OH-terminated α-cristobalite SiO2(101) with 4.9 single Si-OH groups per nm², loss peak (mostly the O-H stretch of OH bonded to Hf; the higher in wavenumber of 2 such) in the infrared difference spectrum (after less before, reacting groups only, field normal to the surface, 20 cm-1 line width) of the step Hf-O-H* + Hf(NMe2)4 → Hf-O-Hf(NMe2)3* + HNMe2 (earlier: HfCl4 binds at O-H and loses Cl as HCl, then H2O replaces the grafted group's Cl with OH, releasing HCl (three times)), in-plane cell area of 1.6 nm²
functional: r²SCAN+rVV10
remark: such values missed their lab check in r2SCAN+rVV10; the product may have lower forms
harmonic wavenumber: 3928 cm-1